First-principles data

HISS predicts that an O vacancy in amorphous In-Ga-Zn oxide (In:Ga:Zn = 4:1:1) (174-atom sample no. 5) (remark: a learned potential made the glass; not checked against measurements; a lower path may be missing) has a long-range migration barrier from the deepest site (charge +2) of 1.36 eV.

PBEsol on HSE06 geometries gives a substitutional selenium atom neighboring a substitutional indium atom in elemental silicon (charge 0, spin 1/2, about C3v symmetry, nucleus: Si with 4 Si at 2.35 to 2.36 Å, 5.82 Å from the atom with the most spin, mean of 3 alike) (remark: probably depends on the cell's size) a net spin on the atom (in its Voronoi cell) of 0.005 electrons.

ωB97M-V//ωB97X-D3(BJ) gives gaseous NbCl5(OMe2) (name: pentachloro(dimethyl ether)niobium) a Nb 4d share of the extra electron's orbital in the relaxed anion of 68 %, a Cl 3p share of the extra electron's orbital in the relaxed anion of 26 %, a share of the extra electron's orbital in the relaxed anion that lies outside the free atoms' occupied shells of 6 % and a root-mean-square radius of the extra electron's orbital in the relaxed anion of 1.6 Å.

r2SCAN + Landauer transport predicts that cobalt on the Ni sublattice at the Σ3 (111)[1-10] symmetric tilt grain boundary in NiAl with the CsCl structure (GB solute coverage = 1.76 atoms nm⁻²) (remark: this method missed its lab check on pure metals' clean boundaries; what a magnetic solute adds depends strongly on the functional; the functionals differ on the solute's moment; may not be converged) has a specific resistance of one spin channel alone (spin up) of 1.42 fΩ m² and a specific resistance of one spin channel alone (spin down) of 1.66 fΩ m².

harmonic transition-state theory on optB88-vdW//rev-vdW-DF2 predicts that NH3* → NH2* + H* on Ru(0001) with 1.9 Me-amd per nm² (1.59 nm² cell, Me-amd: N,N'-dimethylacetamidinate) (remark: the same calculation in rev-vdW-DF2 missed its lab check on clean surfaces' barriers; any barrier to entering the layer is left out) has a log10 of the reaction probability per collision from the gas (300 °C, if the layer doesn't block it) of -4.8.

r2SCAN+rVV10 predicts that the etch step *GaCl2 + Cl2(g) → *GaCl2-Cl + Cl (on 1 As), where Cl is shared with Ga (Cl2 splitting its Cl-Cl bond; once the site has reacted with 2 Cl2) on bare GaAs(110) (1.35 nm² cell) (remark: its k-points omit Γ, so the gap may be too wide; the molecule first splits at other atoms; the saddle covers only a later part of the step) has a calculated gap of the thin slab with its surface states (at the transition state) of 1.75 eV.

r2SCAN meta-GGA gives an O atom (bonded to 2 Ga and 1 Zn; 2.66 Å from the defect) at interstitial H (charge -1; as H on metal; nearest metals Zn at 1.6 Å, Ga at 1.7 Å, Ga at 3.1 Å, Zn at 3.2 Å and Zn at 3.4 Å) in a-GaZnO (Ga:Zn = 1:5) (remark: such values missed their lab check; a learned potential made the glass; usually not the lowest form at this charge; the sign means little, as η is near 1) a quadrupole coupling C_Q of ¹⁷O of 4.76 MHz and a field-gradient asymmetry η of 0.92.

r2SCAN+rVV10 gives the etch step (*N)2(*NH)SiF + HF(g) → (*N)(*NH)SiF2 + *NH (HF breaking the Si-N back bond (to *N)) on β-Si3N4(0001) with 6.0 NH2 and 6.0 NH per nm² (1.50 nm² cell) (remark: this method missed its lab check on barriers) an activation barrier (from the adsorbed state) of 1.31 eV, a transition-state energy (relative to the separated reactants) of 0.50 eV and a reverse barrier of 0.49 eV.